DFT results

When Si₅C₃Ge₂ (Imm2, orthorhombic) (at 6 GPa) is calculated with r2SCAN, the average DOS within approximately ±0.2 eV of the Fermi level is 0.155 states/eV per atom.
When Ag₃SbAs₂Cl₂ (Fmm2, orthorhombic) (at 3 GPa) is calculated with PBE+D3(BJ) (remark: doubtful), the average DOS within approximately ±0.2 eV of the Fermi level is 0.268 states/eV per atom.
We ran PBEsol on PtPdTe₂S₂ (P2/m, monoclinic) and found that its mean atomic volume is 21 Å3/atom.
We ran HSE06@PBE on Al₂PAs (R3m, rhombohedral) (+2.4% biaxial strain in the (0001) plane) and found that its calculated E_g^dir is 2.527 eV.
When LaSc2S4I (P4/mmm) is calculated with r2SCAN, the lowest Γ-point phonon frequency excluding acoustic modes (imaginary reported as negative) is 13.76 cm^-1.
Measurements on H2TeO3 (phase not stated) at ambient pressure find a density of 3.05 g/cm³ (288 to 298 K). We ran PBEsol on H₂TeO₃ (P1, triclinic) (at 10 GPa) and found that its a is 3.912 Å, its lattice parameter b is 5.012 Å, its unit cell dimension c is 5.490 Å, its mass density is 5.702 g/cm3, its average distance from each atom to its closest neighbor is 1.250 Å and its smallest first-neighbour distance of hydrogen is 1.006 Å.
We ran PBE+U on Ca₂GdGaAs₃ (Pnma, orthorhombic) and found that its magnetic moment per atom is 1.1 μ_B/atom.
We ran PBE on Li₃As (P6₃/mmc, hexagonal) and found that its ε(0) is 12.